Cd$_{7}$BeS$_{6}$Se$_{2}$ (space group P3m1)
functional: TPSS
computed lowest direct bandgap: 0.903 eV

V$_{5}$MoFe$_{4}$ (space group P4/mmm)
functional: PET-OMat-S (machine-learned potential)
cell volume per atom: 12 Å3/atom

wurtzite MgTe (space group P63mc), -3% uniaxial strain along [11-20]
functional: PET-OMat-S+D3(BJ) (machine-learned potential)
elastic strain energy: 3.176 meV/atom
σ (uniaxial, tension positive): -1.038 GPa

Ta$_{3}$Co$_{7}$FeAl (space group P3m1)
functional: DFT (PBEsol)
DOS near E$_{F}$ (about ±0.4 eV): 1.188 states/eV per atom
spin polarization near E$_{F}$: -5.88 %
maximum spin magnetic moment on a single atom: 1.073 μB